Computed values

compound & symmetry & case & functional & remark & result & expt. \\
\hline
trigonal Ti-W compound Ti$_2$W$_7$ & No. 164 & [1$\bar{1}$00] axis strained uniaxially by +3.6% & DFT-r2SCAN & - & density of states within about 0.2 eV of the Fermi energy 0.643 states/eV per atom; energy difference ΔE with respect to the unstrained lattice 12.03 meV/atom; applied uniaxial stress (σ > 0 for tension) 7.216 GPa & - \\
ZrHfCrC & P-6m2 & - & DFT-PBEsol & - & theoretical density 9.224 g/cm^3; average nearest-neighbor distance ⟨d$_{NN}$⟩ 2.314 Å; unit-cell edge length a 3.068 Å; unit-cell edge length c 14.73 Å; average Hf-site bond length (12 nearest neighbors) 3.073 Å & - \\
cubic tin lead telluride (Sn$_3$PbTe$_4$) & No. 221 & under 6 GPa pressure & DFT-HSE06 & - & calculated energy band gap 0.0 eV & - \\
Al2InGaSe2S2 & P1 & - & rev-vdW-DF2 & doubtful: it relaxed to a cell whose proportions differ from the given one's by over 8% & calculated energy band gap 1.7 eV & - \\
tetragonal Ti$_2$MnPt$_2$CoAl$_2$ & No. 115 & - & DFT-PBEsol & - & calculated energy band gap 0.0 eV & - \\
tetragonal lead tin sulfide (PbSnS$_2$) & No. 123 & - & PET-OMAD-S (machine-learned potential) & - & volume 25 Å³ per atom & - \\
NbS2 & Pa-3 & - & rMS-RPBEl & doubtful: it includes the strain energy of another functional's geometry & formation energy from the elements -0.5 eV/atom & NbS2 (phase not stated): formation enthalpy -356 kJ/mol (298.15 K) \\
monoclinic ordered Hf$_{0.5}$Ti$_{0.5}$ZrCoSi$_3$ & No. 8 & - & DFT-PBEsol & - & average Co-site bond length (10 nearest neighbors) 2.658 Å & - \\